Calculated properties

gaseous NbO(OH)3⁻, doublet, anion of: trihydroxooxoniobium | ωB97X-D3(BJ) | Nb Hirshfeld charge: 0.64 e | partial charge (Hirshfeld) of the lone O on central Nb: -0.56 e | minimum Hirshfeld fragment charge q(OH) of one hydroxo ligand: -0.37 e | highest Hirshfeld charge on an OH ligand: -0.33 e | Hirshfeld N_α − N_β for the Nb atom: 0.85 | Hirshfeld spin population ρ_spin of the single-atom O substituent on the central Nb: 0.00
gas-phase reaction GeH3(OiPr) → GeH2 + iPrOH | CCSD(T)//PBE0-D3(BJ) (remark: not checked against measurements) | enthalpy of activation, ΔH‡, at T = 298 K for one step: 230.5 kJ mol⁻¹
Si(100)-(2×1), with one F on each dimer atom, etch step F2(g) → F (on a further Si and a further Si) + F (on a further Si), with the surface's Si-Si parted (the first reaction of F2 near the Si-Si back bond of (*Si)SiF3; once the site has reacted with 2 F2; Ge in place of one of the site's Si neighbours), 1.18 nm² cell | HSE06-D3(BJ)//r²SCAN+rVV10 (remark: r2SCAN+rVV10 missed its lab check on barriers; another bond may react more easily; the saddle may be that of another motion) | activation barrier relative to the adsorbed state: 0.09 eV | E_TS relative to the separated reactants: 0.04 eV | effective activation energy E_a,eff (largest uphill climb from any state to a later one): 0.09 eV
α-cristobalite SiO2(101) with 4.9 single silanols per nm², N atom (in C8H20MoN3; bonded to 2 H and Mo; accepting an H bond from O) of the adsorbed product of the step O-Mo(NtBu)2(NMe2)* + NH3 → O-Mo(NtBu)2(NH2)* + HNMe2 (earlier: Mo(NtBu)2(NMe2)2 binds at O-H and loses NMe2 as HNMe2), coverage 0.61 per nm² | HSE06 ΔSCF on r²SCAN+rVV10 geometries (remark: not checked against measurements; the product may have lower forms) | XPS chemical shift of N 1s vs. N bonded to 3 H in NH₃(g): -1.38 eV
antiparallel bilayer HfS₂ sliding from AbC AcB to AbC BaC stacking, out-of-plane pressure of 8 GPa, stacking labeled bottom to top, anions in uppercase | rev-vdW-DF2 (remark: not checked against measurements) | lattice constant set equal to that of the freestanding monolayer: 3.617 Å | change in the potential step ΔV = V(vacuum above) − V(vacuum below): -15.6 mV | switchable vertical polarization in 2D (half the absolute difference in areal dipole density between the two states): 0.069 pC/m | 2D stiffness coefficient C11 of a single layer: 83.9 N/m | 2D stiffness coefficient C12 of a single layer: 14.4 N/m
CH2CCHCHCHCHCHCH adsorbed on Al-terminated θ-CuAl2(001) | optB88-vdW//rev-vdW-DF2 (remark: the same calculation in rev-vdW-DF2 missed its lab check) | reaction energy of formation from gaseous CH₄ and gaseous H₂: 7.57 eV
fluorite-type AuIn₂ | LAK (remark: not checked against measurements) | ballistic conductance per unit area across the (001) plane: 0.658 ×10¹⁵ S/m² | ballistic conductance per unit area across the (110) plane: 0.643 ×10¹⁵ S/m² | ballistic conductance per unit area across the (111) plane: 0.670 ×10¹⁵ S/m² | ballistic conductance per area, mean over all planes: 0.657 ×10¹⁵ S/m²
Y single atom on freestanding graphene with a V_6 hole (one C6 ring removed) edged by 6 substitutional O atoms | HSE06+rVV10 on r²SCAN+rVV10 geometries (remark: the same calculation in r2SCAN+rVV10 missed its lab check) | E_ads at the most favorable site, referenced to the isolated atom, positive for binding: 2.09 eV | energy at the most stable site relative to an adatom on the pristine sheet: -0.40 eV
amorphous In-Ga-Zn oxide (In:Ga:Zn = 1:3:2), O atom (bonded to 2 In and 2 Zn at 1.99 to 2.24 Å), defect-free, quenched sample 5 | r2SCAN (remark: such values missed their lab check; a learned potential made the glass) | ¹⁷O quadrupole coupling constant (C_Q): 1.96 MHz | quadrupolar asymmetry: 0.60
Al(CH3CH(CH2)CH3)2(CH3) adsorbed on Al-terminated γ-TiAl(110) | r²SCAN+rVV10//rev-vdW-DF2 (remark: the same calculation in rev-vdW-DF2 missed its lab check; the slab's lower magnetic state isn't used) | adsorbate binding energy (negative = attractive): -1.39 eV | E_form (ref. Al(s), CH₄(g), H₂(g)): 5.20 eV
dissociative (e,2e) reaction of gas-phase FeH₂(CO)₄ leading to neutral FeH(CO)₄ and the H⁺ ion | B2GP-PLYP-D3(BJ)//ωB97X-D3(BJ) (remark: not checked against measurements) | thermochemical threshold at 0 K: 16.25 eV
single Ag atom on freestanding 1H-phase MoSe₂ monolayer with both Se atoms removed from each of two neighbouring columns | rev-vdW-DF2 on r²SCAN+rVV10 geometries (remark: the same calculation in r2SCAN+rVV10 missed its lab check) | E_ads at the most favorable site, referenced to the isolated atom, positive for binding: 2.42 eV | transition-state energy for penetration relative to the free atom: -0.93 eV | energy at the most stable site relative to an adatom on the pristine sheet: -1.73 eV | energy relative to an adatom on the pristine sheet at the transition state for passing through: -0.24 eV
Na on Ta's site in amorphous Ta50N32O18, mean over sites | PBEsol on r²SCAN geometries (remark: not checked against measurements; a learned potential made the glass) | substitutional formation energy referenced to bulk Na and bulk Ta: 1.42 eV
one Ru atom on suspended single-layer 1T-PtSe₂ with a closest-spaced pair of V_Se, one per face, transition-state structure for through-plane migration across the sheet | r²SCAN+rVV10 | deformation energy of the sheet: 1.26 eV
the gas-phase ligand exchange NbCl5 + AlI3 → NbCl4I + AlClI2 | ωB97X-D3(BJ) | entropy change of the reaction at 298 K and 1 bar: 19.9 J/(mol K) | ΔZPVE from reactants to products: -0.2 kJ mol⁻¹
alpha-Al2O3 (space group R-3c), interstitial Ir, net spin 1 μB at charge 0 and 0 μB at charge -1, in a metastable form at charge 0 | HISS (remark: one charge is never the lowest (negative U); such values missed their lab check) | emission FWHM at 0 K for electron capture in charge state 0: 0.55 eV | spectral width of the emission at T = 0 K (h⁺ capture, initial q = -1): 0.59 eV
an isolated pair of neutral Fe and Ag atoms, lowest electronic state found, relative to the separate atoms | scalar-relativistic ωB97M-V (remark: not checked against measurements) | pair interaction energy at an interatomic distance of 1.3 Å: 35.63 eV | pair interaction energy at an interatomic distance of 1.4 Å: 23.64 eV | pair interaction energy at an interatomic distance of 1.5 Å: 15.15 eV | pair interaction energy at an interatomic distance of 1.6 Å: 9.583 eV | pair interaction energy at an interatomic distance of 1.8 Å: 3.511 eV | pair interaction energy at an interatomic distance of 2 Å: 0.692 eV
PPd₅Tl (space group P4/mmm), geometry optimized at the r²SCAN level | HSE06 | ρλ along the a axis at constant λ: 41.0 ×10⁻¹⁶ Ω m² | ρλ along the c axis at constant λ: 25.1 ×10⁻¹⁶ Ω m² | resistivity times electron mean free path (same λ for all states, from the directional mean of the conductivity): 33.9 ×10⁻¹⁶ Ω m²
graphite(0001), one impact of a neutral 30 eV Ar atom, incident along the normal, on a line that passes 0.08 Å from C at the top and 1.36 Å from C at the top, slab at 0 K, depths below the host's highest atom, negative above it | r²SCAN molecular dynamics (remark: one trajectory, not a mean) | kinetic energy (KE) of the substrate atoms at a simulation time of 69 fs: 10.90 eV | kinetic energy (KE) of the substrate atoms at a simulation time of 82.2 fs: 10.91 eV | kinetic energy (KE) of the substrate atoms at a simulation time of 93.3 fs: 10.58 eV | kinetic energy (KE) of the substrate atoms at a simulation time of 135.7 fs: 7.66 eV
Ir(111), with a quarter layer of O in fcc hollows (2×2), C atom (bonded to 3 H and C) of intact adsorbed acetic acid, coverage 0.98 per nm² | r²SCAN ΔSCF on r²SCAN+rVV10 geometries (remark: not checked against measurements; at best metastable, as a reacted form is lower; the hole is probably overscreened in this small cell) | C 1s XPS chemical shift vs. C bonded to 3 H and C in AcOH vapor with the adsorbate-free substrate's work function added: -0.43 eV | final-state relaxation component of the C 1s chemical shift referenced to C bonded to 3 H and C in the free AcOH molecule after adding the work function of the surface without the adsorbate: -1.61 eV
c-C(CHC)CCCHCHCH/Ru(10-11) | r²SCAN+rVV10//rev-vdW-DF2 (remark: the same calculation in rev-vdW-DF2 missed its lab check) | reaction energy of formation from gaseous CH₄ and gaseous H₂: 7.89 eV
Hf-doped stepped Mo(321) (one dopant atom on the Mo site 2.3 Å below the surface) | r²SCAN+rVV10 on rescaled rev-vdW-DF2 geometries (remark: the same calculation in rev-vdW-DF2 missed its lab check on pure metals) | substitution energy E_sub (Hf on the Mo site, elemental solid reference states): -0.46 eV | E_segr from a like site at 4.0 Å depth to this site (negative if exothermic): 0.00 eV
elementary step SiCl₂CH₃* + * → SiClCH₃* + Cl* on NbSi₂(10-12) with Si termination | r²SCAN+rVV10//rev-vdW-DF2 (remark: the same calculation in rev-vdW-DF2 missed its lab check) | transition-state energy relative to the adsorbed reactant: 0.30 eV
interstitial hydrogen in amorphous indium gallium zinc oxide (In:Ga:Zn = 5:1:6), 162-atom supercell, sample 3, E_F at the CBM, referenced to ½H₂ | HSE06 (remark: a learned potential made the glass; the activation energy is too high, to judge by measurements) | formation energy of the most stable site plus percolation barrier for migration, charge +1: -0.12 eV